We ran r²SCAN on a (100) slab of Au5Ta (C2/m) (11.9 Å film) and found that its calculated electronic band gap is 0.00 eV. We ran HSE on V(C)⁰ (next to 6 Hf) in Zr2Hf2C3O (R-3m) (32-atom cell) and found that its density of states N(E) averaged over approximately EF ± 0.4 eV is 0.223 states/eV per atom. We ran SG4 on La2Mg6Si3 (P31m) and found that its density of states N(E) averaged over approximately EF ± 0.4 eV is 0.240 states/eV per atom. We ran r²SCAN on a (11-20) slab of NiY2As2 (P6_3/mmc) (4.0 Å film) and found that its IP is 4.09 eV. When Nb2Se (C2/m) is calculated with GGA-PBEsol, the density of states N(E) averaged over approximately EF ± 0.4 eV is 0.603 states/eV per atom. When V substituting for Sn in Cu2HgSnS4 (I-42m) (1 in 4) is calculated with GGA-PBEsol (remark: doubtful: the moment doesn't fit the electron count, so bands are partly filled on this k-mesh), the M_tot per cell is 0.771 μ_B and the highest spin moment of any atom is 0.834 μ_B. When RuPdSb (F-43m) is calculated with GGA-PBEsol, the average volume per atom is 18.2 Å³ per atom. We ran HISS on the (010) surface of MgIn3Sn2 (Cmmm) (14.3 Å film) (remark: doubtful) and found that its density of states N(E) averaged over approximately EF ± 0.2 eV is 0.421 states/eV per atom. We ran MACE-MPA-0 (machine-learned potential) on As(Se) in Sn3Ge4SeTe6 (R3m) (1 in 4) and found that its substitutional energy is 0.86 eV. We ran rVV10 on Ga(B) (site 1 of 2) in tin(II) tetraborate (Pmn2_1) (1 in 16) and found that its calculated maximum gap around the Fermi energy is 3.559 eV and its calculated energy of the lowest unoccupied state relative to the highest occupied state is 3.559 eV. We ran GGA-PBEsol on H(O) in strontium indium oxide (Fd-3m) (1 in 16) and found that its substitutional energy is 4.34 eV. When B(i)⁰ in V5B2Ge (I4/mcm) (32-atom cell, from the pure elements) is calculated with r2SCAN+rVV10 (remark: doubtful: it includes the strain energy of another functional's geometry), the energy of formation is 1.33 eV. We ran DFT-LDA on a (10-10) slab of delafossite copper(I) gallium oxide (4.3 Å film) (remark: doubtful: it includes the strain energy of another functional's geometry) and found that its E_surf is 2.02 J m⁻². When V(Zr)⁰ (site 1 of 2) in Zr2TiCr2N5 (R3m) (40-atom cell) is calculated with GGA-PBEsol (remark: not the ground state), the density of states N(E) averaged over approximately EF ± 0.4 eV is 0.369 states/eV per atom, the degree of spin polarisation around EF is 6.61 %, the M_tot per cell is 17.36 μ_B and the highest spin moment of any atom is 2.123 μ_B. When Al2ZnBa (R-3m) is calculated with PBEsol+D3(BJ), the density of states N(E) averaged over approximately EF ± 0.2 eV is 0.625 states/eV per atom and the ⟨vF⟩ is 4.809 10⁵ m/s. We ran rev-vdW-DF2 on a (100) slab of hafnium(IV) oxide (about 7 Å thick) and found that its electron affinity is 2.35 eV.